rock salt Zn0.67Mg0.33O with Se on 2.08% of the anion sites, stress-free, one quasi-random Zn32Mg16O47Se cell
functional: HSE06 on r2SCAN+rVV10 geometries
remark: not checked against measurements
highest filled level relative to the wurtzite phase's (aligned at the anions): 0.39 eV
lowest empty level relative to the wurtzite phase's (aligned at the anions): 0.56 eV

layered hexagonal ZnS alloyed with Ca (8.33% of the cation sublattice), flat layers imposed, stress-free, one quasi-random Zn44Ca4S48 cell
functional: HSE06 on r2SCAN+rVV10 geometries
remark: not checked against measurements
highest filled level relative to the wurtzite phase's (aligned at the anions): 0.23 eV
lowest empty level relative to the wurtzite phase's (aligned at the anions): -0.57 eV

Hf-doped zinc-blende Zn$_{0.67}$Mg$_{0.33}$O (4.17% of cation sites) with 4.17% compensating cation vacancies, stress-free, one quasi-random Zn28Mg16Hf2O48 cell
functional: HSE06 on r2SCAN+rVV10 geometries
remark: not checked against measurements
highest filled level relative to the wurtzite phase's (aligned at the anions): 0.26 eV
lowest empty level relative to the wurtzite phase's (aligned at the anions): -0.16 eV

NaCl-type AlN with 16.7% Be and 16.7% Si substitution on the cation sublattice, stress-free, one quasi-random Al32Be8Si8N48 cell
functional: HSE06 on r2SCAN+rVV10 geometries
remark: not checked against measurements
highest filled level relative to the wurtzite phase's (aligned at the anions): 0.24 eV
lowest empty level relative to the wurtzite phase's (aligned at the anions): 0.34 eV

layered hexagonal (held flat) AlN with Mg on 12.5% of the cation sites and Hf on 12.5% of the cation sites, with the dopants confined to every second basal plane, stress-free, Al36Mg6Hf6N48 cell
functional: HSE06 on r2SCAN+rVV10 geometries
remark: not checked against measurements
highest filled level relative to the wurtzite phase's (aligned at the anions): 0.46 eV
lowest empty level relative to the wurtzite phase's (aligned at the anions): -0.52 eV